First-principles data

With DFT (r2SCAN), we obtain for sulfur on Si sites in the tetragonal WSi2(110) / N-terminated TiN(111) coincidence interface (preferred site, area per solute 0.71 nm², surface cell ratio 4:9, relative rotation 0.2°, residual TiN strain 1.2% / 0.4%) (remark: an idealized interface, with no sites tried inside the TiN) a distance from the S solute to the nearest W atom of 2.54 Å, a distance from the S solute to the nearest Si atom of 2.60 Å, a QTAIM charge of the S solute of -0.83 e and a Voronoi polyhedral volume of the S solute atom of 16.5 Å3.